DFT results

## Mo3Ag (#65)
PBEsol results
density of electronic states g(E) within roughly 0.4 eV on either side of the Fermi level: 0.677 states/eV per atom

## Sr6AgCu (#163), Pd on the Ag site, 1 in 4
optB88-vdW results
density of electronic states g(E) within roughly 0.4 eV on either side of the Fermi level: 0.832 states/eV per atom